Computed values

When a surface O atom (bonded to H and Hf, and to Si of the adsorbate; 0.1 Å below the adsorbate-free surface's top heavy atom; one of 2 alike) beside intact adsorbed SiBr4 on HfO2 (amorphous, 6.7 surface OH per nm²) (0.84 nm⁻² coverage) is calculated with r2SCAN+rVV10 (remark: one small patch, and a learned potential made the glass; at best metastable, as a reacted form is lower), the bond length d(O-H) is 0.97 Å, the bond length d(O-Hf) is 2.21 Å and the r(O_surf–Si_ads) is 1.79 Å.
We ran rev-vdW-DF2 on an ordered monolayer of the alkyne C12H5F17 (R-C≡CH → RCC* + ½ H2, R = 1H,1H,2H,2H-perfluorodecyl) on bare RuAl(110) (2.28 molecules per nm², 2 per cell) (remark: this kind of calculation missed its lab check; r2SCAN+rVV10's magnetism here may be an artefact; such changes were mostly too negative) and found that its work function change upon coating is -0.04 eV.